{"formula": "clean (110) surface of tungsten", "case": "bis(acetylacetonato)dioxomolybdenum adsorbed on a full inhibitor layer of butanethiol (bound by BuSH → C4H9S* + ½ H2; 6.1 per nm²), less one molecule per cell,, 1.48 nm² surface unit cell", "xc": "rev-vdW-DF2//r2SCAN+rVV10", "remark": "not checked against measurements; the reference layer relaxed to a lower form", "molecular adsorption energy (negative if bound) [eV]": -0.80}
{"formula": "amorphous HfO₂ with 6.7 OH/nm²", "case": "reaction [C3H7O]* + Hf(NMe2)4 → NMe2* + [C3H7O]Hf(NMe2)3 (Hf(NMe2)4 = tetrakis(dimethylamido)hafnium) at a full inhibitor layer of isopropanol (bound by iPrOH + OH* → C3H7O* + H2O; 5.0 per nm²), 1.19 nm² periodic slab, gas held at 10 Pa", "xc": "transition-state theory on r2SCAN+rVV10", "remark": "not checked against measurements; from a constrained structure, not a true saddle; one patch of a glass that a learned potential made; the separated products may be too high; the top may be a constrained point on the way into the layer; with estimated vibrations", "log10 of the net turnover frequency in s⁻¹ at 150 °C, neglecting competing reactions": -30.7, "log10 of the net turnover frequency in s⁻¹ at 250 °C, neglecting competing reactions": -26.3, "log10 of the net turnover frequency in s⁻¹ at 350 °C, neglecting competing reactions": -23.3}
{"formula": "amorphous SiO₂ with 4.1 OH/nm²", "case": "bis(1-dimethylamino-2-propoxo)nickel adsorbed, 1.45 nm² periodic slab, gas held at 10 Pa", "xc": "transition-state theory on rev-vdW-DF2//r2SCAN+rVV10", "remark": "not checked against measurements; one patch of a glass that a learned potential made; the slab has a lower form", "log10 θeq of the intact molecule at 250 °C, neglecting reactions": 0.0}
{"formula": "disordered RuO2 layer on Ru(0001), with 3.8 OH per nm² (a model of ruthenium's native oxide)", "case": "tetrakis(dimethylamido)titanium adsorbed, 1.57 nm² cell, gas at 10 Pa", "xc": "transition-state theory on optB88-vdW//r2SCAN+rVV10", "remark": "not checked against measurements; includes a change of the surface's moments; includes a rearrangement of the surface; its electronic state is in doubt; one patch of a glass that a learned potential made", "log10 θeq of the intact molecule at 250 °C, neglecting reactions": 0.0}
{"formula": "clean (110) surface of molybdenum", "case": "reaction Ru(acac)2(CO)2 → C12H13O6Ru* + H* (by C-H scission; Ru(acac)2(CO)2 = bis(acetylacetonato)dicarbonylruthenium), 1.54 nm² surface unit cell", "xc": "rev-vdW-DF2//r2SCAN+rVV10", "remark": "r2SCAN+rVV10 missed its lab check on barriers; a lower path may exist", "saddle-point energy relative to the isolated reactants [eV]": -4.42}
{"formula": "amorphous Ta2O5 with 4.7 OH per nm², carrying the product of O-H* + Mo(NMe2)4 → O-Mo(NMe2)3* + HNMe2 (with further changes of bonds)", "case": "H2 adsorbed, 1.27 nm² cell", "xc": "transition-state theory on HSE06-D3(BJ)//r2SCAN+rVV10", "remark": "not checked against measurements; one patch of a glass that a learned potential made; the precursor's own reaction is doubtful; the slab has a lower form", "kB T² d ln k_des/dT for molecular desorption at 250 °C [eV]": 0.08, "log10(k_des/s⁻¹) for molecular desorption at 150 °C": 12.6, "log10(k_des/s⁻¹) for molecular desorption at 250 °C": 12.8, "log10(k_des/s⁻¹) for molecular desorption at 350 °C": 12.9, "log10(k_des/s⁻¹) for molecular desorption at 450 °C": 12.9}
{"formula": "pristine TiN(100)", "case": "reaction MoO2Cl2 → MoO2Cl2* (between the inhibitors) at a full inhibitor layer of p-toluidine (bound by toluidine → C7H8N* + ½ H2; 5.6 per nm²), less one molecule per cell,, 1.78 nm² periodic slab, gas held at 10 Pa", "xc": "transition-state theory on optB88-vdW//r2SCAN+rVV10", "remark": "not checked against measurements; from a constrained structure, not a true saddle; the top may be a constrained point on the way into the layer; with estimated vibrations", "Arrhenius activation energy referenced to the adsorbed state at 400 °C [eV]": 1.55, "decadic logarithm of the rate coefficient in s⁻¹ for reaction out of the adsorbed state at 400 °C": -0.7, "log10(k_rev/s⁻¹) at 400 °C": -12.2, "log10 of the reaction probability per surface collision at 400 °C": -13.3}
{"formula": "clean (111) surface of copper", "case": "reaction Ta(NtBu)(NMe2)3 → Ta(NtBu)(NMe2)2* + NMe2* (Ta(NtBu)(NMe2)3 = (tert-butylimido)tris(dimethylamido)tantalum) at a full inhibitor layer of butanethiol (bound by BuSH → C4H9S* + ½ H2; 6.1 per nm²), 1.48 nm² periodic slab, gas held at 10 Pa", "xc": "transition-state theory on optB88-vdW//r2SCAN+rVV10", "remark": "not checked against measurements; a higher saddle may lie on the way; a surface atom is drawn up, over an unknown barrier; from a constrained structure, not a true saddle; includes a rearrangement of the surface; with estimated vibrations", "Arrhenius activation energy referenced to the adsorbed state at 250 °C [eV]": 1.83, "decadic logarithm of the rate coefficient in s⁻¹ for reaction out of the adsorbed state at 250 °C": -7.2, "lg(rf / s⁻¹) per site, reverse reaction excluded, T = 250 °C": -16.1}
{"formula": "bare WC(0001) with W termination", "case": "tricarbonyl(trimethylenemethane)ruthenium adsorbed on a full inhibitor layer of aniline (bound by aniline → C6H6N* + ½ H2; 3.4 per nm²), less one molecule per cell,, 0.88 nm² surface unit cell", "xc": "rev-vdW-DF2//r2SCAN+rVV10", "remark": "not checked against measurements; the layer has a lower form", "molecular adsorption energy (negative if bound) [eV]": -1.60}
{"formula": "hydroxylated wurtzite ZnO(0001), with 5.6 bridging OH per nm²", "case": "reaction MoCl5 → MoCl3* + Cl* + Cl* (in which further bonds part too), 1.08 nm² cell, gas at 10 Pa", "xc": "transition-state theory on optB88-vdW//r2SCAN+rVV10", "remark": "r2SCAN+rVV10 missed its lab check on sticking probabilities; a lower path may exist; other bonds change too; the polar slab has an unscreened field", "log10(k_rev/s⁻¹) at 250 °C": -0.9, "log10 of the reaction probability per surface collision at 250 °C": 0.0}
{"formula": "bare Cu(111) versus GaN(0001), with OH on three in four of the top Ga atoms and H2O on the rest", "case": "initial uptake of HfCl4 with no inhibitor, precursor at 10 Pa", "xc": "transition-state theory on optB88-vdW//r2SCAN+rVV10 (no better than guessing on published processes)", "remark": "r2SCAN+rVV10 missed its lab check on sticking probabilities; first steps on ideal surfaces, not a film's selectivity; the limits are for a further step that takes 1 s or no time; the slab has a lower form; this approach missed its lab check on selectivity; uptake on GaN may be too high", "lower limit of log10 of the uptake-rate ratio Cu(111)/GaN at 150 °C": -8.1, "lower limit of log10 of the uptake-rate ratio Cu(111)/GaN at 250 °C": -9.6, "lower limit of log10 of the uptake-rate ratio Cu(111)/GaN at 350 °C": -10.6, "upper bound of log_10(r_Cu(111)/r_GaN), r = uptake rate, at 150 °C": 0.0, "upper bound of log_10(r_Cu(111)/r_GaN), r = uptake rate, at 250 °C": 0.0, "upper bound of log_10(r_Cu(111)/r_GaN), r = uptake rate, at 350 °C": 0.0}
{"formula": "2×1-reconstructed Si(100) with both atoms of each dimer terminated by one H apiece", "case": "reaction MoOCl4 → MoOCl3* + Cl* (opening one of the surface's Si-Si bonds), 1.18 nm² periodic slab, gas held at 10 Pa", "xc": "transition-state theory on HSE06-D3(BJ)//r2SCAN+rVV10", "remark": "r2SCAN+rVV10 missed its lab check on sticking probabilities; a higher saddle may lie on the way; a spin crossing wasn't calculated; an electron probably moves on adsorption; an unconfirmed saddle; from a constrained structure, not a true saddle; its electronic state is in doubt; the path was followed in a higher electronic state", "log10 of the net turnover frequency in s⁻¹ at 150 °C, neglecting competing reactions": 1.4, "log10 of the net turnover frequency in s⁻¹ at 250 °C, neglecting competing reactions": 1.2, "log10 of the net turnover frequency in s⁻¹ at 350 °C, neglecting competing reactions": 1.1, "log10 of the net turnover frequency in s⁻¹ at 450 °C, neglecting competing reactions": 1.0}
{"formula": "2×1-reconstructed Ge(100) with both atoms of each dimer terminated by one H apiece", "case": "reaction Ge-H* + HfCl4 → Ge-HfCl3* + HCl, 1.28 nm² surface unit cell", "xc": "optB88-vdW//r2SCAN+rVV10", "remark": "r2SCAN+rVV10 missed its lab check on barriers", "activation energy from the adsorbed state [eV]": 1.46, "saddle-point energy relative to the isolated reactants [eV]": 0.83}
{"formula": "amorphous Al2O3 with 7.2 OH per nm²", "case": "reaction O-H* + SiHCl3 → O-SiHCl2* + HCl, 1.11 nm² cell", "xc": "rev-vdW-DF2//r2SCAN+rVV10", "remark": "r2SCAN+rVV10 missed its lab check on barriers; a lower path may exist; an adduct forms first, over the path's highest saddle; one patch of a glass that a learned potential made; other bonds change too; the slab has a lower form", "transition-state energy (relative to the separated reactants, after an earlier step) [eV]": -0.69}
{"formula": "clean (0001) surface of ruthenium", "case": "reaction [C2H5S]* + Ru(tmm)(CO)3 → [C2H5S]Ru(tmm)(CO)2* + CO (Ru(tmm)(CO)3 = tricarbonyl(trimethylenemethane)ruthenium) at a full inhibitor layer of diethyl sulfide (bound by Et2S → C2H5S* + C2H5*; 2.5 per nm²), 1.57 nm² periodic slab, gas held at 10 Pa", "xc": "transition-state theory on r2SCAN+rVV10", "remark": "not checked against measurements; an unconfirmed saddle; with estimated vibrations", "log10 of the forward prefactor in s⁻¹ at 250 °C, with the adsorbed state as the initial state": 12.5, "decadic logarithm of the rate coefficient in s⁻¹ for reaction out of the adsorbed state at 250 °C": 2.7}
{"formula": "amorphous InGaZnO₄ with 6.9 OH/nm²", "case": "bis(cyclopentadienyl)ruthenium adsorbed, 1.16 nm² surface unit cell", "xc": "optB88-vdW//r2SCAN+rVV10", "remark": "not checked against measurements; one patch of a glass that a learned potential made; the slab has a lower form", "molecular adsorption energy (negative if bound) [eV]": -1.07}
{"formula": "non-crystalline Si₃N₄ with 4.3 surface NH₂ and 4.3 surface NH per square nanometer", "case": "reaction N-[C6H12BO2]* + HfCl4 → N-HfCl3* + [C6H12BO2]Cl at a full inhibitor layer of pinacolborane (bound by HBpin + H* → BC6H12O2* + H2; 1.7 per nm²), less one molecule per cell,, 1.16 nm² periodic slab, gas held at 10 Pa", "xc": "transition-state theory on optB88-vdW//r2SCAN+rVV10", "remark": "not checked against measurements; its edge-sharing tetrahedra may be unusually reactive; one patch of a glass that a learned potential made; the slab has a lower form; with estimated vibrations", "log10 of the net turnover frequency in s⁻¹ at 150 °C, neglecting competing reactions": -15.2, "log10 of the net turnover frequency in s⁻¹ at 250 °C, neglecting competing reactions": -9.8, "log10 of the net turnover frequency in s⁻¹ at 350 °C, neglecting competing reactions": -6.1}
{"formula": "Cu2O(100) with 5.6 bridging OH per nm² (a model of copper's native oxide), carrying the product of O-H* + Mo(NtBu)2(NMe2)2 → O-Mo(NtBu)2(NMe2)* + HNMe2", "case": "reaction Mo(NtBu)2(NMe2)* + H2 → MoH(NtBu)(NHtBu)(NMe2)*, 1.43 nm² surface unit cell", "xc": "r2SCAN+rVV10", "lower bound on the imaginary frequency along the reaction coordinate at the transition state [cm^-1]": 670}
{"formula": "bare (010) surface plane of NiSi (Pnma indexing, shortest cell edge along b)", "case": "reaction Mo(CO)6 → MoC5O5* + CO*, 1.13 nm² periodic slab, gas held at 10 Pa", "xc": "transition-state theory on r2SCAN+rVV10", "remark": "this method missed its lab check on sticking probabilities; the product can fall back, so it assumes a further step that takes 1 s; the slab has a lower form", "log10 of the net turnover frequency in s⁻¹ at 150 °C, neglecting competing reactions": 0.3, "log10 of the net turnover frequency in s⁻¹ at 250 °C, neglecting competing reactions": 1.7, "log10 of the net turnover frequency in s⁻¹ at 350 °C, neglecting competing reactions": 1.3, "log10 of the net turnover frequency in s⁻¹ at 450 °C, neglecting competing reactions": 0.6}
{"formula": "hydroxylated monoclinic ZrO₂ (1̄11) surface with a bridging OH density of 4.5 nm⁻²", "case": "reaction MoCl5 → MoCl4* + Cl* at a full inhibitor layer of butanal (bound by butanal + H* → C4H9O*; 3.0 per nm²), less one molecule per cell,, 1.33 nm² surface unit cell", "xc": "r2SCAN+rVV10", "remark": "not checked against measurements; in the adsorbed product the ligand only bridges to the surface; other bonds change too", "reaction energy with the products still adsorbed, referenced to the separated reactants [eV]": -3.31}
{"formula": "bare cubic TaN(100), distorted", "case": "(benzene)(1,3-cyclohexadiene)ruthenium adsorbed, 1.54 nm² cell", "xc": "rev-vdW-DF2//r2SCAN+rVV10", "remark": "not checked against measurements; a structure isn't fully relaxed; crowded by its periodic images; its electronic state is in doubt; the adsorbed molecule has a nearly broken bond; the ideal slab's distortion is peculiar to this cell", "molecular adsorption energy (negative if bound) [eV]": -2.72}
{"formula": "clean (111) surface of platinum", "case": "reaction Ru(tmm)(CO)3 → Ru(tmm)(CO)2* + CO* (Ru(tmm)(CO)3 = tricarbonyl(trimethylenemethane)ruthenium) at a full inhibitor layer of pyridine (bound by pyridine → C5H4N* + ½ H2; 4.2 per nm²), less one molecule per cell,, 1.67 nm² periodic slab, gas held at 10 Pa", "xc": "transition-state theory on r2SCAN+rVV10", "remark": "not checked against measurements; from a constrained structure, not a true saddle; the inhibitors move aside, over an unknown barrier; the top may be a constrained point on the way into the layer; with estimated vibrations", "Arrhenius activation energy referenced to the adsorbed state at 250 °C [eV]": 0.38, "log10 of the forward prefactor in s⁻¹ at 250 °C, with the adsorbed state as the initial state": 12.1, "decadic logarithm of the rate coefficient in s⁻¹ for reaction out of the adsorbed state at 250 °C": 8.4, "log10(k_rev/s⁻¹) at 250 °C": -0.1, "lg(rf / s⁻¹) per site, reverse reaction excluded, T = 250 °C": -0.2}
{"formula": "(0001)-oriented hexagonal La₂O₃ with a hydroxyl-terminated surface carrying 10.0 OH sites per nm²", "case": "reaction Ru(tmm)(CO)3 → RuC7H6O3* (in which the surface's O-H bond parts; Ru(tmm)(CO)3 = tricarbonyl(trimethylenemethane)ruthenium) at a full inhibitor layer of aniline (bound by aniline + OH* → C6H6N* + H2O; 3.3 per nm²), less one molecule per cell,, 1.20 nm² surface unit cell", "xc": "rev-vdW-DF2//r2SCAN+rVV10", "remark": "not checked against measurements; other bonds change too; the slab has a lower form; the surface has many forms, and lower ones may exist", "reaction energy with the products still adsorbed, referenced to the separated reactants [eV]": -0.49}
{"formula": "bare cubic TaN(100), distorted versus methylated amorphous SiO2 (a model of SiOCH), with 2.8 Si-CH3 and 1.4 OH per nm²", "case": "initial uptake of tricarbonyl(2,3-dimethylbutadiene)ruthenium with no inhibitor, 10 Pa precursor partial pressure", "xc": "transition-state theory on optB88-vdW//r2SCAN+rVV10 (no better than guessing on published processes)", "remark": "r2SCAN+rVV10 missed its lab check on sticking probabilities; first steps on ideal surfaces, not a film's selectivity; one patch of a glass that a learned potential made; the limits are for a further step that takes 1 s or no time; the slab may have a lower form; this approach missed its lab check on selectivity; uptake on SiOCH may be too low; uptake on TaN(100) may be too high", "lower-bound log₁₀ uptake-rate ratio, TaN(100)/SiOCH, at 250 °C": 9.7, "lower-bound log₁₀ uptake-rate ratio, TaN(100)/SiOCH, at 350 °C": 9.2, "upper limit of log10 of the uptake rate on TaN(100) over that on SiOCH at 250 °C": 11.5, "upper limit of log10 of the uptake rate on TaN(100) over that on SiOCH at 350 °C": 11.7}
{"formula": "amorphous WO₃ slab with a surface OH density of 4.1 per nm², modeling the native oxide on tungsten", "case": "reaction MoCl5 → MoCl4* + Cl* at a full inhibitor layer of ethanol (bound by EtOH + OH* → C2H5O* + H2O; 3.4 per nm²), less one molecule per cell,, 1.46 nm² surface unit cell", "xc": "optB88-vdW//r2SCAN+rVV10", "remark": "not checked against measurements; one patch of a glass that a learned potential made", "reaction energy with the products still adsorbed, referenced to the separated reactants [eV]": -1.11}
{"formula": "wurtzite CoO(0001) with 5.7 bridging OH per nm² (a model of cobalt's native oxide)", "case": "HfCl4 adsorbed on a full inhibitor layer of 3-hexyne (bound by hexyne + H* → C6H11*; 2.8 per nm²), 1.40 nm² cell, gas at 10 Pa", "xc": "transition-state theory on optB88-vdW//r2SCAN+rVV10", "remark": "not checked against measurements; this method nearly closes the oxide's gap; with estimated vibrations", "log10 θeq of the intact molecule at 250 °C, neglecting reactions": -8.8}
{"formula": "adsorbate-free (111) surface of CoSi₂ whose outermost trilayer is Si-Co-Si", "case": "reaction Hf(NMe2)4 → C8H23HfN4* + H* (by C-H scission; Hf(NMe2)4 = tetrakis(dimethylamido)hafnium) at a full inhibitor layer of aniline (bound by aniline → C6H6N* + H*; 3.6 per nm²), 1.10 nm² periodic slab, gas held at 10 Pa", "xc": "transition-state theory on rev-vdW-DF2//r2SCAN+rVV10", "remark": "not checked against measurements; from a constrained structure, not a true saddle; the final products' energy is unknown; with estimated vibrations", "log10 of the net turnover frequency in s⁻¹ at 150 °C, neglecting competing reactions": -48.6, "log10 of the net turnover frequency in s⁻¹ at 250 °C, neglecting competing reactions": -41.0, "log10 of the net turnover frequency in s⁻¹ at 350 °C, neglecting competing reactions": -35.8}
{"formula": "bare Cu(111) versus bare amorphous HfO2", "case": "initial uptake of (cyclopentadienyl)tris(dimethylamido)hafnium with no inhibitor, precursor at 10 Pa", "xc": "transition-state theory on rev-vdW-DF2//r2SCAN+rVV10 (no better than guessing on published processes)", "remark": "this method missed its lab check on sticking probabilities; first steps on ideal surfaces, not a film's selectivity; one patch of a glass that a learned potential made; this approach missed its lab check on selectivity; uptake on Cu(111) may be too high; uptake on bare HfO2 may be too high", "log₁₀ of the Cu(111)-to-bare HfO₂ uptake rate ratio at 150 °C": -1.6, "log₁₀ of the Cu(111)-to-bare HfO₂ uptake rate ratio at 250 °C": -2.5, "log₁₀ of the Cu(111)-to-bare HfO₂ uptake rate ratio at 350 °C": -3.1}
{"formula": "hydrogen-passivated Si₀.₅Ge₀.₅(100)-(2×1) surface with a single H on every dimer atom", "case": "reaction RuCp2 → Ru(C5H5)* + C5H5* (RuCp2 = bis(cyclopentadienyl)ruthenium), 1.22 nm² periodic slab, gas held at 10 Pa", "xc": "transition-state theory on rev-vdW-DF2//r2SCAN+rVV10", "remark": "this method missed its lab check on sticking probabilities; a lower path may exist; one random arrangement of the alloy; other bonds change too; the product can fall back, so it assumes a further step that takes 1 s; the saddle covers only part of the step; with estimated vibrations", "log10 of the net turnover frequency in s⁻¹ at 150 °C, neglecting competing reactions": -29.6, "log10 of the net turnover frequency in s⁻¹ at 250 °C, neglecting competing reactions": -26.4, "log10 of the net turnover frequency in s⁻¹ at 350 °C, neglecting competing reactions": -24.1, "log10 of the net turnover frequency in s⁻¹ at 450 °C, neglecting competing reactions": -22.5}